Computed values

Within DFT (PBE), Fe substituting for Pt in A15 Nb3Pt (Pm-3n) (25% Fe) is found to have a density of states within about 0.4 eV of the Fermi level of 0.935 states/eV per atom, a spin polarisation near the Fermi level of 6.75 %, a net spin moment of the cell of 0.730 μB and a largest spin moment on one atom of 1.156 μB.
Within MACE-MPA-0+D3(BJ) (machine-learned potential), a sheet of TaVO5 (P21/m) (2 layers) is found to have a cleavage energy of 0.4 J/m2.
The (001) surface of orthorhombic PtSi (Pnma) (12.0 Å film) was studied in PW91, where its surface energy equals 1.5 J/m2.
A C atom occupying a N lattice site (C(N)) (site 1 of 6) in trigonal Ga5InN6 (No. 156) (substitution level 1/18) was studied in PBEsol+D3(BJ) (remark: doubtful: it includes the strain energy of another functional's geometry), where its substitution energy equals 3.7 eV.